Computed values

When Co4 Cu3 O12 Y1 (Im-3) is calculated with r2SCAN+U, the electron DOS effective mass is 5.1 mₑ, the N_C (300 K) is 2.9e+20 cm^-3, the spacing of the two lowest CBs is 0.00 eV, the effective hole mass is 5.4 mₑ, the hole DOS mass m_dh is 14 mₑ and the valence-band effective DOS at 300 K is 1.4e+21 cm^-3.